First-principles data

In2Cu2BiSb in P-4m2 by DFT (PBEsol) → alloy formation enthalpy from the F-43m parent compounds InCuSb and InCuBi -0.684 meV per atom